Computed values

Task: estimate the band alignment (HSE06, as a correction to r2SCAN+rVV10) result for the (1 1 0) surface of Cu2Al2Te3S in #5 (remark: from the mean of two faces 0.4 eV apart).
Answer: barrier height min(Φ_e, Φ_h) from CdTe at the HSE06 level -0.14 eV, VBO for holes coming from CdTe (HSE06, most stable face) -0.14 eV and HSE06 conduction band offset relative to CdTe for the most stable surface 0.62 eV

Q: What does band alignment (HSE06, as a correction to r2SCAN+rVV10) give for the (11-20) surface of Ca3WO6 in R-3 (remark: from the mean of two faces 0.8 eV apart; about 0.6 eV less on a face of like energy)?
A: The barrier height min(Φ_e, Φ_h) from CdTe at the HSE06 level is 0.52 eV and the VBO for holes coming from CdTe (HSE06, most stable face) is 0.52 eV.

Q: What does band alignment (HSE06, as a correction to r2SCAN+rVV10) give for the (11-20) surface of ZnAl4As4Se in #160?
A: The barrier height min(Φ_e, Φ_h) from CdTe at the HSE06 level is -0.02 eV, the VBO for holes coming from CdTe (HSE06, most stable face) is -0.02 eV and the HSE06 conduction band offset relative to CdTe for the most stable surface is 0.57 eV.

Q: What does band alignment (HSE06, as a correction to r2SCAN+rVV10) give for the (1 1 1) surface of half-Heusler TiPtSn in #216 (remark: from the mean of two faces 0.5 eV apart)?
A: The barrier height min(Φ_e, Φ_h) from CdTe at the HSE06 level is -1.34 eV, the VBO for holes coming from CdTe (HSE06, most stable face) is -1.34 eV and the HSE06 conduction band offset relative to CdTe for the most stable surface is 1.08 eV.

Task: estimate the band alignment (HSE06, as a correction to r2SCAN+rVV10) result for the (0 0 1) surface of Mg4VO5 in #87.
Answer: barrier height min(Φ_e, Φ_h) from CdTe at the HSE06 level -2.95 eV, VBO for holes coming from CdTe (HSE06, most stable face) -2.95 eV and HSE06 conduction band offset relative to CdTe for the most stable surface 4.70 eV